Computed values

RPA on r2SCAN's orbitals predicts that an extra Al atom in hydrogenated amorphous silicon carbonitride (SiCN:H) with 39% H (charge +1, mean over cells) (remark: not checked against measurements; the glass is a bond-switching model; a lower path may be missing; from 1 of 4 cells) has a correction to the r2SCAN barrier for migrating 10 Å from the lowest-energy site of 0.10 eV.

RPBE gives hydrogen interstitial migration in cubic nickel (Ni) in Fm-3m (ferromagnetic, highest transition state on the 3D diffusion path, H with 3 Ni neighbors) a q_Bader(H) of -0.22 e, a H Bader volume of 2.8 Å^3, a local magnetic moment on H of 0.01 μ_B and a change in total magnetic moment relative to the perfect crystal of -0.8 μ_B.

optB88-vdW//r2SCAN+rVV10 gives the reaction SiMe3(NMe2) → SiMe3* + NMe2* (SiMe3(NMe2) = (dimethylamino)trimethylsilane) on 0.50 ML O/W(110) in the (2×1) phase (3-fold hollow sites) (1.13 nm² surface unit cell) (remark: r2SCAN+rVV10 missed its lab check on barriers) a barrier height measured from the adsorbed state of 0.73 eV and a transition-state level, with the zero of energy at the separated reactants of -0.16 eV.

r2SCAN+SOC predicts that D0a NbPt3 (crystal structure from r2SCAN, cell edges a, c, b in order of increasing length) has a resistivity–mean free path product for transport along a, constant-λ approximation of 14.7 ×10⁻¹⁶ Ω m², a resistivity–mean free path product for transport along b, constant-λ approximation of 13.1 ×10⁻¹⁶ Ω m², a c-axis ρ₀λ figure of merit in the constant-mean-free-path approximation of 29.7 ×10⁻¹⁶ Ω m² and a resistivity-mean free path product ρλ in the constant-λ approximation (from the orientationally averaged conductivity) of 16.9 ×10⁻¹⁶ Ω m².

harmonic transition-state theory on r2SCAN+rVV10//rev-vdW-DF2 gives the decomposition SiCl3CH2CHCH2* → SiCl2CH2CHCH2* + Cl* over MnP-structured RhSi (011), Si termination, axes b < a < c (remark: the same calculation in rev-vdW-DF2 missed its lab check on barriers) a decadic logarithm of the forward rate coefficient in s⁻¹ at 200 °C of 1.8, a decadic logarithm of the forward rate coefficient in s⁻¹ at 300 °C of 3.8, a decadic logarithm of the forward rate coefficient in s⁻¹ at 400 °C of 5.1, a common logarithm of the rate constant of the back reaction in s⁻¹ per site, at 300 °C and unit coverages of -8.6 and a log10 of the reaction probability per incident gas molecule at 300 °C of -4.9.

harmonic transition-state theory on rev-vdW-DF2 gives the CH3NH2(a) → CH2NH2(a) + H(a) step on the C49-TiSi2(021) slab terminated by Si (bulk cell with a < c < b) (remark: this method missed its lab check on barriers) a decadic logarithm of the forward rate coefficient in s⁻¹ at 200 °C of 1.0, a decadic logarithm of the forward rate coefficient in s⁻¹ at 300 °C of 2.8, a decadic logarithm of the forward rate coefficient in s⁻¹ at 400 °C of 4.1, a common logarithm of the rate constant of the back reaction in s⁻¹ per site, at 300 °C and unit coverages of -0.8 and a log10 of the reaction probability per incident gas molecule at 300 °C of -5.4.

transition-state theory on RPBE//r2SCAN+rVV10 gives the etch step (*Si)3Si(CH3) + H2O(g) → (*Si)3Si(OH) + CH4(g) (H2O replacing CH3) on Si(111), with one CH3 on each top Si atom (surface unit cell of 1.15 nm²) (remark: r2SCAN+rVV10 missed its lab check on barriers) a log10 of the reaction rate per free site (s⁻¹) from the gas at 1 Torr and 25 °C of -52.4, a log10 of the reaction rate per free site (s⁻¹) from the gas at 1 Torr and 250 °C of -29.0 and a log10 of the reaction rate per free site (s⁻¹) from the gas at 1 Torr and 600 °C of -16.5.

r2SCAN+rVV10 predicts that rock salt Al0.75Sc0.25N with Ca on 2.08% of the cation sites and Hf on 2.08% of the cation sites (stress-free, one quasi-random Al34Sc12HfCaN48 cell) (remark: not checked against measurements) has a unit-cell parameter a of 4.203 Å.

r2SCAN+rVV10 with PBEsol's Born charges and ε∞ predicts that La/Sb co-substituted rutile TiO2 (1 La and 1 Sb per 8 f.u., each replacing one Ti) (most stable of the configurations considered, sp. gr. C2, a ≤ b (ideal rutile axes), single domain at 0 K, cell fixed at its stress-free shape and volume) (remark: this method missed its lab check; the rutile cell is partly reconstructed; functionals give different forms of the rutile cell; the cell is polar, so this may be a frozen ferroelectric's response; undoped rutile TiO2 comes out much too soft) has a large-signal permittivity along c over ±1 MV/cm of 51.5, a field-induced polarization at 1 MV/cm along the c axis of 4.47 μC cm⁻² and an energy-storage density W at E = 1 MV/cm (E ∥ c) of 2.23 J/cm³.

detailed balance with unit sticking on rev-vdW-DF2 gives Al(Me-amd)(CH3)2 adsorbed on Al/Sc-terminated Al3Sc(111) (Me-amd: N,N'-dimethylacetamidinate) (remark: this method missed its lab check on binding energies) a base-10 logarithm of the desorption rate constant in s⁻¹ at 200 °C of 7.6, a base-10 logarithm of the desorption rate constant in s⁻¹ at 300 °C of 9.9 and a base-10 logarithm of the desorption rate constant in s⁻¹ at 400 °C of 11.5.

transition-state theory on RPBE//r2SCAN+rVV10 predicts that the ligand transfer F* + BCl3 → Cl* + BFCl2, which hands Cl to the added Al atom (originally bonded to 5 F; already with 2 Cl in place of as many F) on α-AlF3(01-12) with one added AlF3 unit (1.92 nm² cell) (remark: r2SCAN+rVV10 missed its lab check on barriers; a higher saddle may lie on the way; the barrier may be largely the molecule's release from another site) has a log10 of the reaction rate per free site (s⁻¹) from the gas at 1 Torr and 150 °C of -15.0, a log10 of the reaction rate per free site (s⁻¹) from the gas at 1 Torr and 250 °C of -11.9 and a log10 of the reaction rate per free site (s⁻¹) from the gas at 1 Torr and 350 °C of -9.8.

RPBE + defect scattering theory gives the nitrogen interstitial (N_i) in hexagonal Al3Y in P63/mmc (remark: not checked against measurements) an orientationally averaged specific residual resistivity (dilute limit) of 42.5 μΩ cm per at.%.